First-principles data

| Formula | Case | Theory | Remark | Result | experiment |
|---|---|---|---|---|---|
| [Si(CH3)3(OCH3)···SiH(OSiH3)3]‡ transition state on the gas-phase pathway to SiH(CH3)3 + Si(OCH3)(OSiH3)3 | singlet path; second reactant: a molecular model of a hydride; surface modeled: silica | ωB97X-D3(BJ) | - | imaginary frequency magnitude 149 cm-1; q_Hirshfeld (first reactant fragment) 0.14 e | - |
| a-In-Ga-O (cation ratio In:Ga = 1:5) | Ga atom (bonded to 4 O; 3.61 Å from the defect) at an O vacancy holding one H (charge +1; as H on metal; the missing O was bonded to 3 Ga; nearest metals Ga at 2.0 Å, Ga at 2.2 Å, Ga at 2.7 Å, Ga at 3.0 Å and Ga at 3.3 Å) | LAK on r²SCAN geometries | such values missed their lab check; a learned potential made the glass; includes a lasting rearrangement of the glass | NQCC C_Q for Ga-71 18.8 MHz | - |
| amorphous Ga-Zn oxide (Ga:Zn = 5:1) | O atom (bonded to 2 Ga and 1 Zn; 2.65 Å from the defect) at an O vacancy holding two H (charge 0; as two H on metals; the missing O was bonded to 3 Ga; nearest metals Ga at 1.6 Å, Ga at 2.0 Å, Ga at 2.1 Å, Ga at 3.5 Å and Ga at 3.5 Å) | HSE06 on r²SCAN geometries | such values missed their lab check; a learned potential made the glass | ¹⁷O C_Q 5.62 MHz | - |
| unsupported 5-cation-layer HfO2 (-111) slab cleaved from the monoclinic P21/c phase | with 1 × (O added as a peroxide) on each face per 44 Å² cell | one-shot HSE06 on r²SCAN+rVV10 orbitals and geometries | this method missed its lab check; the k-mesh can miss a band edge | ionization energy from the bulk VBM averaged over both surfaces 8.20 eV | - |
| the gas-phase insertion Al(CH3)2Cl + SiH2 → Al(SiH2Cl)(CH3)2 | - | ωB97X-D3(BJ) | - | Al···Cl separation in the product after cleavage of this bond 3.69 angstrom; Al-Cl Mayer BO (cleaved bond, product) 0.03; length of the newly formed Al–Si bond in the product 2.45 angstrom; product Mayer bond order for the newly created Al–Si bond 0.86; length of the newly formed Si–Cl bond in the product 2.08 angstrom; product Mayer bond order for the newly created Si–Cl bond 1.06 | - |
| the reaction TiBr4* + H* → TiBr3* + HBr* on Si-terminated C49-TiSi2(021) (axes a < c < b) | - | r²SCAN+rVV10//rev-vdW-DF2 | the same calculation in rev-vdW-DF2 missed its lab check; probably too high; only an estimate, as no saddle converged | activation barrier from reactants adsorbed at infinite separation 0.76 eV | - |
| (101) surface of α-cristobalite SiO2 with a single-silanol density of 4.9 nm⁻² | O atom (in C6H19N3OTa; bonded to H and Ta; accepting 2 H bonds from O, donating an H bond to O) of the adsorbed product of the step O-Ta(NMe2)4* + H2O → O-Ta(NMe2)3(OH)* + HNMe2 (earlier: Ta(NMe2)5 binds at O-H and loses NMe2 as HNMe2), coverage 0.61 per nm² | r²SCAN ΔSCF on r²SCAN+rVV10 geometries | its lab check passed, but had no case like this; the product may have lower forms | O 1s core ionization energy (relative to the vacuum level of the surface with no adsorbate, calibrated using one experimental peak) 536.82 eV; O 1s BE shift from the substrate signal -1.15 eV; O 1s core-level shift excluding final-state screening, relative to the same line of the substrate -0.55 eV; final-state contribution to the O 1s core-level shift relative to the substrate peak -0.60 eV | - |
| amorphous 2:1:1 indium-gallium-zinc oxide | Zn atom (bonded to 4 O; to 5 O without the defect; 2.29 Å from the defect) at an O vacancy holding one H (charge -1; as H on metal; the missing O was bonded to 1 In, 1 Ga and 2 Zn; nearest metals In at 1.8 Å, Zn at 2.0 Å, Zn at 2.3 Å, Ga at 2.7 Å and Ga at 3.5 Å) | DFT (r2SCAN) | such values missed their lab check; a learned potential made the glass; it may ionize in a larger cell; metals trap two of the electrons, and in HSE06 such forms are almost never as stable as charge +1 | ⁶⁷Zn quadrupole coupling constant (C_Q) -22.6 MHz; EFG tensor asymmetry 0.77 | - |
| one H atom on free-standing pristine graphene | - | r²SCAN+rVV10 | r2SCAN+rVV10 missed the one such barrier measured; the atom probably desorbs more easily than it passes | energy barrier for passing through the sheet from the landing site 4.22 eV | - |
| zinc monoselenide | substitutional Ni on the Zn site (NiZn), net spin 2 μB at charge 0 and 1 μB at charge -1 | hybrid DFT (HSE06) | - | acceptor ionization energy (0/1−) 1.81 eV; (0/1−) charge transition level below the CBM 0.61 eV | ZnSe (F-43m): defect level above the valence band = 1.85 eV (for Ni, single acceptor (0/-)), defect level above the valence band = 1.85 eV (for Ni, acceptor (-/0), substitutional on cation site) |
| CH3N(CH)CHCN(CH2)CH3* + O* -> CH3N(C)CHCN(CH2)CH3* + OH* on Co (0001) | - | optB88-vdW//rev-vdW-DF2 | not checked against measurements | ΔE of reaction with adsorbates at infinite separation -0.06 eV | - |
| non-crystalline In2O3 | In atom (bonded to 6 O; 3.90 Å from the defect) at an O vacancy holding two H (charge +2; as one H on metal and a hydroxyl; the missing O was bonded to 4 In; nearest metals In at 2.0 Å, In at 2.3 Å, In at 2.4 Å, In at 3.0 Å and In at 3.7 Å) | LAK on r²SCAN geometries | such values missed their lab check, which had only other elements; a learned potential made the glass | ¹¹⁵In NQCC (C_Q) 164 MHz | - |
| cleavage of a bond to H in SiH3OCH(CH2N(CH3)2)(CH3)* forming SiH2OCH(CH2N(CH3)2)(CH3)* and H* on copper (111) | - | rev-vdW-DF2 | this method missed its lab check; it probably has a faster way to split; DFT didn't follow the whole path | activation energy from the adsorbed reactant 0.00 eV; transition-state energy relative to the gas-phase reactant -0.60 eV | - |
| loss of one Cl atom from adsorbed SiBrCl3 to the surface, forming SiBrCl2* and Cl*, on Si-terminated WSi2(112) in the tetragonal phase | - | r²SCAN+rVV10//rev-vdW-DF2 | the same calculation in rev-vdW-DF2 missed its lab check; a lower path, on which other bonds change too, may exist | activation energy from the adsorbed reactant 0.83 eV; transition-state energy relative to the gas-phase reactant 0.37 eV | - |
| reduced-density amorphous InGaZnO4 (ρ = 5.53 g cm⁻³) | O atom (neighbours Ga at 1.83 Å (which has 4 O), Zn at 2.05 Å (5 O), Zn at 2.20 Å (5 O), In at 2.27 Å (6 O); 3.55 Å from the defect) at an O vacancy (charge +2; the missing O was bonded to 1 In, 2 Ga and 1 Zn; nearest metals In at 2.4 Å, Ga at 2.5 Å, Zn at 2.5 Å, Ga at 2.7 Å and Ga at 3.3 Å) | DFT (r2SCAN) | not checked against measurements; a learned potential made the glass; without the cell's charged background, about 0.2 eV higher per unit of positive charge; with the core hole its sign may differ | initial-state contribution to the O 1s binding energy shift from the average over O atoms in the defect-free film 0.19 eV; initial-state chemical shift of the O 1s XPS binding energy from the same atom's defect-free value 0.63 eV | - |
| Ge(100)-(2×1) with 0.5 ML OH and 0.5 ML H (one of each on every dimer, OH all on one side of the row) | band of the symmetric C-H stretch of CH3 bonded to N (mixed with the C-H stretch of CH2 bonded to C and N; 3 modes per cell) at the reacting site after the step O-H* + Hf(NEtMe)4 → O-Hf(NEtMe)3* + HNEtMe, 1.3 nm² cell | r²SCAN+rVV10 | the product may have lower forms | mean length of the bonds involved in the stretch 1.101 angstrom; Cartesian interatomic force constant along the bond 27.4 eV/Å²; weight of the assigned motion in the band 74 % | - |